First-principles data

Crystal  Symmetry  Case  Theory  Remark  Result
SnCuCa  P31m  V$_{Sn}^{×}$, vs. pure elements, 27 atoms/cell  rev-vdW-DF2  doubtful: it includes the strain energy of another functional's geometry  defect formation energy 1.77 eV
InFeMn$_{2}$N  P4/mmm  -  HSE06  -  density of states within about 0.4 eV of the Fermi level 0.293 states/eV per atom; spin polarisation near the Fermi level -14.93 %; largest spin moment on one atom 3.637 μB
In$_{3}$NiLa$_{3}$Ge$_{2}$ (10-10)  P-62m  film 6.5 angstroms in thickness  r2SCAN  -  mean distance to the nearest neighbour 2.875 Å; distance between the film's outermost nuclei 5.083 Å; shortest distance between two atoms 2.780 Å
In$_{3}$Pd$_{2}$Ca$_{3}$Ge  P-62m  -  HSE06  doubtful: it includes the strain energy of another functional's geometry  energy of formation -0.66 eV/atom
PtCuSb (110)  F-43m  film 8.6 angstroms in thickness  AM05  -  density of states within about 0.2 eV of the Fermi level 0.508 states/eV per atom
Ru$_{2}$SrSiP  I4mm  Co$_{Ru}$, site fraction 1/10  vdW-DF2  -  density of states within about 0.4 eV of the Fermi level 0.411 states/eV per atom
Pt$_{3}$Rh$_{5}$  P4/mmm  -  HSE06  doubtful: it includes the strain energy of another functional's geometry  energy of formation -0.01 eV/atom
Fe$_{3}$Sc$_{2}$Si  P6$_{3}$/mmc  Ge$_{Si}$, site fraction 1/6  r²SCAN+rVV10  -  density of states within about 0.4 eV of the Fermi level 0.719 states/eV per atom; spin polarisation near the Fermi level -36.37 %; net spin moment of the cell 31.14 μB; largest spin moment on one atom 2.369 μB
Pt$_{5}$Ir$_{4}$  I4/mmm  V$_{Pt}^{×}$ (next to 6 Ir and 6 Pt), cell size N$_{atoms}$ = 27  MS0  -  density of states within about 0.4 eV of the Fermi level 1.257 states/eV per atom
BiTlNa$_{2}$I$_{6}$  R3  V$_{I}^{×}$ (site 1 of 2), vs. pure elements, 30 atoms/cell  PBEsol  -  defect formation energy 2.24 eV
Sc3Zn4SnSi  P-6  -  r2SCAN  -  bulk modulus 93 GPa
ZrFeP  Pnma  -  MACE-MPA-0 (machine-learned potential)  -  bulk modulus 187 GPa